compound	case	method	remark	result
a-InZnO (In:Zn = 2:1)	O atom (bonded to 3 In and 1 Zn; 3.62 Å from the defect) at interstitial H (charge +1; as a hydroxyl; nearest metals In at 2.6 Å, In at 2.7 Å, In at 2.8 Å, In at 2.9 Å and In at 3.0 Å)	LAK on r2SCAN geometries	such values missed their lab check; a learned potential made the glass	¹⁷O C_Q 3.20 MHz
reaction Mo((CH3)3CN)2Cl2* + Al* → Mo((CH3)3CN)2Cl* + AlCl* on Mo(110) precovered with 14.3 Al per nm²	A = 1.75 nm²	rev-vdW-DF2	this method missed its lab check on clean surfaces' barriers; an adsorbed state may be short-lived; it may split as it lands	reaction barrier referenced to the separately adsorbed reactants 0.41 eV